| Formula | Space group | Method | Result |
|---|---|---|---|
| NbMoCN | R3m | r2SCAN meta-GGA | theoretical density 8.250 g/cc; nearest-neighbor distance averaged over all atoms 2.140 Å; lattice parameter a 3.131 Å; c-axis lattice parameter 15.29 Å; ⟨d_NN⟩ (Mo site, 6-fold coordination) 2.232 Å |
| TiTaCSi | Pmm2 | r2SCAN meta-GGA | theoretical density 8.004 g/cc; nearest-neighbor distance averaged over all atoms 2.285 Å; lattice parameter a 3.046 Å; b lattice parameter 5.749 Å; c-axis lattice parameter 6.371 Å; first-shell ⟨d⟩ at the Ta site 2.227 Å |
| Li₈SF₆ | R3̄ | r2SCAN meta-GGA | theoretical density 2.122 g/cc; nearest-neighbor distance averaged over all atoms 1.901 Å; lattice parameter a 8.241 Å; c-axis lattice parameter 8.046 Å; first-shell ⟨d⟩ at the Li site 1.867 Å |
| BaSrLa2Se6 | Cm | r2SCAN meta-GGA | theoretical density 4.407 g/cc; nearest-neighbor distance averaged over all atoms 2.864 Å; lattice parameter a 16.52 Å; b lattice parameter 5.668 Å; c-axis lattice parameter 8.270 Å; angle β between the conventional lattice vectors a and c 108.1 deg |